formula, space group, case, functional, remark, result
SiO2 on strained Si0.75Ge0.25(001) lattice-matched in plane to Si, -, "Si atom (bonded to 1 H at 1.55 Å, 1 O at 1.68 Å and 3 Si at 2.36 to 2.58 Å; bonded to the added H; 0.6 Å into the Si0.75Ge0.25 from the interface) at interstitial H (charge -1; 0.2 Å into the amorphous SiO2 from the interface) in a stack", r2SCAN ΔSCF on HSE06 geometries, atoms' shifts narrowly missed their lab check; one small model of the interface; the alloy is an ordered stand-in; the frozen core made Si's shifts 12% too large in test molecules, change in the same atom's Si 2p binding energy on introducing the defect -0.73 eV
free pair of neutral zinc and gallium atoms, -, "lowest-energy state found, zero impact parameter, as a function of c.m. collision energy", scalar-relativistic PBE0, not checked against measurements, apsis of the collision at 1000 eV 0.562 Å; apsis of the collision at 3000 eV 0.3926 Å
OH-covered amorphous HfO2 (6.7 nm⁻²) at a HCl coverage of 0.8 nm⁻², -, 1.20 nm² supercell, rev-vdW-DF2//r2SCAN+rVV10, "a rebuilt layer, which a real surface needn't reach; one patch of a glass that a learned potential made", ΔE_vac vs. the unmodified surface (referenced to the potential deep in the slab) 0.30 eV
GaInO4Zn, "P2/m, monoclinic", "oxygen-site selenium (Se_O), cation-ordered structure, O site coordinated by 1 Ga + 3 In, average distance 2.15 Å, total magnetic moment 0 μB for q = +6 and 1 μB for q = +5, metastable configuration for q = +6", DD-r2SCAN, it has rearranged away from the named sites; the same atoms are lower as another defect; a lower electronic state was found; one charge is never the lowest (negative U); an unsure charge correction; such values missed their lab check, "relaxation energy in charge state +6, from the equilibrium geometry of charge state +5 2.82 eV"
the aqueous cleavage of the Sn-O bond of Sn(OH)3-OSn(OH)3 (a cluster model of SnO2) by water, -, "2 further explicit waters, in pure water, hydrolysis", ωB97M-V/SMD//B3LYP-D4, "this method missed its lab check; includes the metal's uptake of water; the metal may hold too few waters; forms with a further bridge, which can be much lower, were left out", E_elec(RC) rel. to isolated reactants -143.3 kJ/mol; electronic energy of the Sn–O bond-breaking TS with respect to the isolated reactants -102.5 kJ/mol; electronic energy of the product complex relative to the isolated reactants -103.7 kJ/mol
Si3N4 on polar GaN surfaces, -, N atom (bonded to 2 Si at 1.60 to 1.62 Å with an angle of 144°; 2.8 Å from the defect's centre; 3.5 Å into the amorphous Si3N4 from the interface at the Ga face (0001) of GaN) at an N vacancy (charge -1; 5.1 Å into the amorphous Si3N4 from the interface at the Ga face (0001) of GaN) in a stack, PBEsol ΔSCF on HSE06 geometries, atoms' shifts narrowly missed their lab check; one small model of the interface; includes a wider rearrangement of the stack; includes this model's interface dipole, "shift in the nitrogen 1s core-electron binding energy from its mean inside the pristine GaN -2.34 eV; N 1s ΔBE (initial-state part, ref. mean BE inside GaN without the defect) -2.93 eV; ΔEB(N 1s), final-state component, referred to the average line inside the GaN in the defect-free structure 0.59 eV"
RP-phase Sr3Zr2O7, -, "stress-free, space group Cmc21, the ideal Ruddlesden-Popper cell's axes a ≤ b, single domain at 0 K and fixed strain", LDA, not checked against measurements, static dielectric constant along a 29.3; static permittivity εb 29.3; static k value in the c direction 18.0
the gas-phase dissociation SnH3Me⁻ → SnH3 + CH3⁻, -, -, ωB97M-V//ωB97X-D3(BJ), not checked against measurements; the ion is at best metastable, dissociation energy at 0 K 2.23 eV
amorphous HfO2 on monolayer WS2, -, Hf atom (bonded to 6 O at 1.93 to 2.26 Å; 6.6 Å into the amorphous HfO2 from the interface) in a stack, HSE06 ΔSCF on HSE06+D3(BJ) geometries, atoms' shifts narrowly missed their lab check; one small model of the interface; the frozen core made Hf's shifts 21% too large in test molecules, Hf 4f XPS peak shift towards higher binding energy from the average position inside the amorphous HfO2 0.10 eV
amorphous Si:H at 10 at.% H concentration (cell composition H12Si108), -, "reaction Si-H + H2O → Si-OH + H2 of one molecule with one Si-H bond, at one 1.49 Å bond picked as typical, with the attacked Si bonded to H at 1.49, H at 1.49, Si at 2.30 and Si at 2.30 Å, and the leaving H to 1 Si", r2SCAN+rVV10, "barely checked against measurements; a learned potential made the glass; some cells of the glass have a lower form; probably about 0.2 eV too low, to judge by coupled cluster on molecules", TS energy (relative to the isolated molecule and bare glass) 1.62 eV
gas-phase dissociative electron attachment e⁻ + Ga(vinyl)3 → Ga(vinyl)2 + C2H3⁻, -, -, CCSD(T)//ωB97X-D3(BJ), not checked against measurements, thermochemical onset at 0 K 3.05 eV
"thermal ALD of NbSi2 on Si-terminated NbSi2(10-12) from NbCl5, then SiH3N(CH3)2", -, "doses: 10 Pa for 2 s then 100 Pa for 10 s, with 5 s purges", a mean-field microkinetic model on optB88-vdW//rev-vdW-DF2 (worse than guessing on published processes), "this model missed its lab check; some by-products' volatility is assumed; saturation is unsure, as dense layers rebuild the surface; no growth of NbSi2, with solid Si3N4 favoured; that may be false, as this functional puts deposition too far uphill; the outcome rests on a by-product's vapour pressure, which is very unsure", net Nb loading per cycle at T = 100 °C 0.00 atoms/nm²; net Si loading per cycle at T = 100 °C 0.00 atoms/nm²